Relaxed structures from a DFT study of the reaction Ru(CH2CHCHCH2)(PhEt)* → Ru(CH2CHCHCH2)* + PhEt* on Ru(10-15) precovered with 5.9 O per nm²

They can include metastable forms and reference structures, such as a clean host or a free molecule. Learned potentials proposed many of the starting structures, and made any amorphous part.

A slab (O10Ru100), relaxed in rev-vdW-DF2 with the first 50 atoms held:
110
Lattice="14.2115 0 0 -6.4626 11.9131 0 0 0 25" pbc="T T F"
Ru 7.378 0.919 6
Ru 6.086 3.301 6
Ru 4.793 5.684 6
Ru 3.501 8.067 6
Ru 2.208 10.449 6
Ru 0.273 0.148 6.134
Ru -1.02 2.53 6.134
Ru -2.312 4.913 6.134
Ru -3.605 7.296 6.134
Ru -4.897 9.678 6.134
Ru 4.793 1.058 6.803
Ru 3.501 3.441 6.803
Ru 2.208 5.824 6.803
Ru 0.916 8.206 6.803
Ru -0.377 10.589 6.803
Ru 11.899 0.287 6.937
Ru 10.607 2.67 6.937
Ru 9.314 5.053 6.937
Ru 8.022 7.435 6.937
Ru 6.729 9.818 6.937
Ru 2.208 1.198 7.607
Ru 0.916 3.581 7.607
Ru -0.377 5.963 7.607
Ru -1.669 8.346 7.607
Ru -2.962 10.729 7.607
Ru 9.314 0.427 7.741
Ru 8.022 2.81 7.741
Ru 6.729 5.192 7.741
Ru 5.437 7.575 7.741
Ru 4.144 9.957 7.741
Ru -0.377 1.338 8.411
Ru -1.669 3.72 8.411
Ru -2.962 6.103 8.411
Ru -4.254 8.485 8.411
Ru -5.547 10.868 8.411
Ru 6.729 0.567 8.544
Ru 5.437 2.949 8.544
Ru 4.144 5.332 8.544
Ru 2.852 7.714 8.544
Ru 1.559 10.097 8.544
Ru 11.25 1.477 9.214
Ru 9.957 3.86 9.214
Ru 8.665 6.242 9.214
Ru 7.372 8.625 9.214
Ru 6.08 11.008 9.214
Ru 4.144 0.706 9.348
Ru 2.852 3.089 9.348
Ru 1.559 5.471 9.348
Ru 0.267 7.854 9.348
Ru -1.026 10.237 9.348
Ru 8.673 1.61 10.016
Ru 7.382 4.01 10.013
Ru 6.077 6.387 9.999
Ru 4.804 8.765 10.009
Ru 3.495 11.158 10.005
Ru 0.26 3.231 10.101
Ru -2.335 7.987 10.114
Ru -3.609 10.359 10.123
Ru 1.574 0.86 10.157
Ru -1.016 5.615 10.156
Ru 6.056 1.759 10.795
Ru 4.788 4.12 10.824
Ru 3.467 6.501 10.812
Ru 2.185 8.902 10.806
Ru 0.868 11.283 10.844
Ru 13.18 0.983 10.915
Ru 11.896 3.377 10.913
Ru 10.599 5.744 10.922
Ru 9.313 8.138 10.919
Ru 7.993 10.508 10.915
Ru 0.934 6.666 11.625
Ru 10.572 1.148 11.746
Ru 3.55 1.908 11.685
Ru 9.317 3.51 11.697
Ru 2.225 4.283 11.653
Ru 7.984 5.879 11.729
Ru 6.721 8.236 11.731
Ru -0.342 9.05 11.66
Ru -1.667 11.461 11.672
Ru 5.371 10.62 11.818
Ru -0.492 4.432 12.405
Ru 5.42 6.046 12.449
Ru -1.716 6.681 12.411
Ru 8.116 1.229 12.512
Ru 0.87 1.92 12.457
Ru 6.764 3.773 12.511
Ru 4.157 8.458 12.501
Ru -3.096 9.129 12.457
Ru 2.896 10.824 12.517
Ru -4.397 11.599 12.456
Ru 12.4 2.163 13.083
Ru 11.282 4.568 13.071
Ru 9.908 6.92 13.075
Ru 8.592 9.226 13.085
Ru 7.394 11.726 13.074
Ru 5.513 1.49 13.345
O 1.115 3.735 13.267
Ru 4.251 3.793 13.314
O -1.417 8.401 13.278
O -2.752 10.89 13.288
Ru 2.941 6.277 13.387
Ru 1.646 8.546 13.358
Ru 0.379 10.934 13.405
O 4.485 10.145 13.601
O 7.259 2.423 13.864
O 1.185 0.663 14.044
O 5.807 0.142 14.583
O 3.516 4.822 14.618
O 0.828 9.659 14.702
O 2.206 7.327 14.755
